First-principles data

Calculations on CuCdAlTe3 in C222_1, #20 with a calculation of effective masses (r2SCAN on HSE06's structure, without spin-orbit coupling) yield an energy separation between the VBM and the opposite-spin valence band edge of 0.00 eV.

With a calculation of effective masses (r2SCAN on HSE06's structure, without spin-orbit coupling), we obtain for HfZr2N4 in Pnma an energy separation between the VBM and the opposite-spin valence band edge of 0.00 eV.